First-principles data

polar orthorhombic Hf$_{0.5}$Zr$_{0.5}$O$_{2}$(111) thin film (space group Pca2_1) with iridium (111) top and bottom electrodes shorted together, 6 cation planes thick, ordered alloy, fcc Ir strained to fit the film, abrupt single-domain model, polarization counted from cubic fluorite, with 1/2 O added for each outermost cation at its top interface, polarized toward the top interface by r²SCAN+rVV10 (remark: not checked against measurements) -> internal electric field along the film normal (positive along the polarization) 3.0 MV/cm
ferroelectric o-phase (Pca21) HfO$_{2}$ (001) layer between two grounded W (110) contacts, 10 cation layers thick, bcc W strained to match the film, single domain with abrupt interfaces, polarization relative to cubic fluorite by TASK on r²SCAN+rVV10 geometries (remark: not checked against measurements) -> internal electric field along the film normal (positive along the polarization) 2.3 MV/cm
short-circuited IrO$_{2}$(100)/Hf$_{0.5}$Zr$_{0.5}$O$_{2}$(001)/IrO$_{2}$(100) capacitor with a polar Pca2_1 film and O-terminated electrodes, 8 cation planes thick, ordered alloy, rutile IrO2 strained to fit the film, abrupt single-domain model, polarization counted from cubic fluorite, with 1 O removed for each outermost cation at its top interface, polarized toward the top interface by TASK on r²SCAN+rVV10 geometries (remark: not checked against measurements; some inner layers became tetragonal or distorted; an electrode reconstructed) -> internal electric field along the film normal (positive along the polarization) -12.1 MV/cm
ferroelectric o-phase (Pca21) Hf$_{0.5}$Zr$_{0.5}$O$_{2}$ (111) layer between two grounded Ru (0001) contacts, thickness 6 cation planes, ordered alloy, hcp Ru electrodes strained onto the film, abrupt single-domain, P with respect to cubic fluorite, top interface with its first electrode layer replaced by Mo, P directed toward the top by RPBE on r²SCAN+rVV10 geometries (remark: not checked against measurements) -> internal electric field along the film normal (positive along the polarization) -2.8 MV/cm
metal-ferroelectric-metal stack of (001)-oriented P4mm PbTiO$_{3}$ and Pt(001) electrodes at zero bias, PbO-terminated, 17 cation planes thick, fcc Pt electrodes lattice-matched to the film, sharp monodomain model, top interface's terminal cations fully replaced by Ba, P pointing up, toward the top interface by LDA on r²SCAN+rVV10 geometries (remark: not checked against measurements; carriers spilled into the film in r2SCAN+rVV10, so barriers and fields reflect a pinned band edge, not the interface) -> internal electric field along the film normal (positive along the polarization) -3.5 MV/cm
a shorted capacitor of polar (Pca21) Hf0.5Zr0.5O2 (001) between Co-ended CoSi2(001) electrodes, 8 cation planes thick, ordered alloy, fluorite-type CoSi2 strained to fit the film, abrupt single-domain model, polarization counted from cubic fluorite by PBEsol on r²SCAN+rVV10 geometries (remark: not checked against measurements; the electrode is strained by up to 5.1%) -> internal electric field along the film normal (positive along the polarization) 8.4 MV/cm
a shorted capacitor of polar (Pca21) Hf0.5Zr0.5O2 (001) between Pd(111) electrodes, 8 cation planes thick, ordered alloy, fcc Pd strained to fit the film, abrupt single-domain model, polarization counted from cubic fluorite by self-consistent HSE06 on r²SCAN+rVV10 geometries (remark: not checked against measurements; the electrode is strained by up to 5.4%; a hybrid is unreliable in the metal) -> internal electric field along the film normal (positive along the polarization) 3.9 MV/cm
a shorted capacitor of polar (Pca21) ZrO2 (111) between Ru(0001) electrodes, 6 cation planes thick, hcp Ru strained to fit the film, abrupt single-domain model, polarization counted from cubic fluorite, with 1/2 O removed and 1/2 N added for each outermost cation at its top interface, polarized away from the top interface by LDA on r²SCAN+rVV10 geometries (remark: not checked against measurements) -> internal electric field along the film normal (positive along the polarization) 1.8 MV/cm
a shorted capacitor of polar (Pca21) HfO2 (111) between Pd(111) electrodes, 6 cation planes thick, fcc Pd strained to fit the film, abrupt single-domain model, polarization counted from cubic fluorite by r²SCAN+rVV10 (remark: not checked against measurements) -> internal electric field along the film normal (positive along the polarization) -1.2 MV/cm
ferroelectric o-phase (Pca21) ZrO$_{2}$ (001) layer between two grounded Mo (110) contacts, 8 cation planes thick, bcc Mo strained to fit the film, abrupt single-domain model, polarization counted from cubic fluorite, with 1/2 O removed for each outermost cation at its top interface, polarized away from the top interface by PBEsol on r²SCAN+rVV10 geometries (remark: not checked against measurements) -> internal electric field along the film normal (positive along the polarization) 0.3 MV/cm
ferroelectric o-phase (Pca21) HfO$_{2}$ (001) layer between two grounded Ti (0001) contacts, 8 cation monolayers, misfit taken up by straining the hcp Ti, atomically abrupt interfaces, no domain walls, polarization referred to the cubic fluorite structure by LDA on r²SCAN+rVV10 geometries (remark: not checked against measurements) -> internal electric field along the film normal (positive along the polarization) -1.0 MV/cm
a shorted capacitor of polar (Pca21) HfO2 (001) between N-ended NbN(111) electrodes, 8 cation planes thick, rock-salt NbN strained to fit the film, abrupt single-domain model, polarization counted from cubic fluorite by TASK on r²SCAN+rVV10 geometries (remark: not checked against measurements; an electrode reconstructed) -> internal electric field along the film normal (positive along the polarization) 9.2 MV/cm
a shorted capacitor of polar (Pca21) Hf0.5Zr0.5O2 (001) between Ti-ended TiN(111) electrodes, 8 cation planes thick, ordered alloy, rock-salt TiN strained to fit the film, abrupt single-domain model, polarization counted from cubic fluorite, with Hf in place of all the outermost cations at its top interface, polarized toward the top interface by r²SCAN+rVV10 (remark: not checked against measurements) -> internal electric field along the film normal (positive along the polarization) 0.5 MV/cm
metal-ferroelectric-metal stack of (001)-oriented P4mm BaTiO$_{3}$ and Al(001) electrodes at zero bias, 16 cation planes thick, ending in TiO2 below and BaO above, fcc Al strained to fit the film, started as one domain, polarized toward the top interface, polarity named as it started by LDA on r²SCAN+rVV10 geometries (remark: not checked against measurements; the film split into two opposed domains, so its polarization and field are only means; an electrode reconstructed; carriers spilled into the film in r2SCAN+rVV10, so barriers and fields reflect a pinned band edge, not the interface; rough, as the potential in the film isn't linear) -> internal electric field along the film normal (positive along the polarization) -1.3 MV/cm
wurtzite Ga$_{0.67}$Sc$_{0.33}$N(0001) film sandwiched between C-terminated TiC(111) electrodes under short-circuit conditions, 8-cation-layer film, minority cations ordered in zigzag chains, rocksalt TiC electrodes strained to the film lattice, monodomain by LDA on r²SCAN+rVV10 geometries (remark: not checked against measurements; the electrode is strained by up to 6.3%; an electrode reconstructed; an interface reacted) -> internal electric field along the film normal (positive along the polarization) 0.6 MV/cm
ferroelectric o-phase (Pca21) Hf$_{0.5}$Zr$_{0.5}$O$_{2}$ (001) layer between two grounded W (110) contacts, film 8 cation planes thick, ordered alloy, bcc W coherently strained to the film, abrupt single-domain model, polarization relative to cubic fluorite, Ta for every outermost cation and 1/2 O added per outermost cation at the top interface, polarized away from the top interface by PBEsol on r²SCAN+rVV10 geometries (remark: not checked against measurements) -> internal electric field along the film normal (positive along the polarization) -0.1 MV/cm
shorted capacitor of polar (Pca21) Hf0.5Zr0.5O2 (001) on Ti-ended TiN(111) and under Nb-ended NbN(111), 8 cation planes thick, ordered alloy, rock-salt TiN and rock-salt NbN strained to fit the film, abrupt single-domain model, polarization counted from cubic fluorite, polarized toward the top interface by PBEsol on r²SCAN+rVV10 geometries (remark: not checked against measurements; an electrode reconstructed; a band edge may be pinned at the Fermi level) -> internal electric field along the film normal (positive along the polarization) -2.3 MV/cm
ferroelectric o-phase (Pca21) Hf$_{0.5}$Zr$_{0.5}$O$_{2}$ (001) layer between two grounded Re (0001) contacts, 8 cation monolayers, chemically ordered, hcp Re epitaxially strained to the ferroelectric, atomically sharp interfaces, monodomain, P referenced to the Fm-3m fluorite phase by PBEsol in Quantum ESPRESSO on r²SCAN+rVV10 geometries (remark: not checked against measurements; the electrode is strained by up to 5.5%) -> internal electric field along the film normal (positive along the polarization) 4.9 MV/cm
wurtzite Al$_{0.86}$B$_{0.14}$N(0001) film sandwiched between N-terminated TiN(111) electrodes under short-circuit conditions, 8-cation-layer film, minority cations ordered in zigzag chains, rocksalt TiN electrodes strained to the film lattice, monodomain by r²SCAN+rVV10 (remark: not checked against measurements; an electrode reconstructed; an interface reacted) -> internal electric field along the film normal (positive along the polarization) -0.2 MV/cm
metal-ferroelectric-metal stack of (001)-oriented P4mm PbZr$_{0.5}$Ti$_{0.5}$O$_{3}$ and Al(001) electrodes at zero bias, 16 cation planes thick, ending in (Zr,Ti)O2 below and PbO above, ordered alloy, fcc Al strained to fit the film, abrupt single-domain model, polarized away from the top interface by TASK on r²SCAN+rVV10 geometries (remark: not checked against measurements) -> internal electric field along the film normal (positive along the polarization) -2.1 MV/cm
a shorted capacitor of polar (Pca21) HfO2 (001) between Ti-ended TiN(111) electrodes, 8 cation planes thick, rock-salt TiN strained to fit the film, abrupt single-domain model, polarization counted from cubic fluorite, with 1/2 O added and 1/2 H added for each outermost cation at its top interface, polarized toward the top interface by RPBE on r²SCAN+rVV10 geometries (remark: not checked against measurements) -> internal electric field along the film normal (positive along the polarization) 0.4 MV/cm
short-circuited capacitor of tetragonal P4mm PbTiO$_{3}$(001) with O-terminated IrO$_{2}$(110) electrodes, 11 cation planes thick, ending in TiO2, rutile IrO2 strained to fit the film, abrupt single-domain model by TASK on r²SCAN+rVV10 geometries (remark: not checked against measurements; an electrode reconstructed; a band edge is near the Fermi level in r2SCAN+rVV10, so carriers may spill into the film) -> internal electric field along the film normal (positive along the polarization) -2.6 MV/cm
shorted capacitor of polar (Pca21) Hf0.5Zr0.5O2 (001) on Ti-ended TiN(111) and under Ta(110), 8 cation planes thick, ordered alloy, rock-salt TiN and bcc Ta strained to fit the film, abrupt single-domain model, polarization counted from cubic fluorite, polarized toward the top interface by TASK on r²SCAN+rVV10 geometries (remark: not checked against measurements) -> internal electric field along the film normal (positive along the polarization) 4.4 MV/cm
wurtzite Al$_{0.67}$Sc$_{0.33}$N(0001) film sandwiched between Ti-terminated TiN(111) electrodes under short-circuit conditions, 8 cation planes thick, ordered alloy with zigzag chains of the rarer cation, rock-salt TiN strained to fit the film, single domain, with Al in place of the metal of the electrode's first plane at its top interface, polarized away from the top interface by LDA on r²SCAN+rVV10 geometries (remark: not checked against measurements; the electrode is strained by up to 5.6%; an interface reacted) -> internal electric field along the film normal (positive along the polarization) 6.0 MV/cm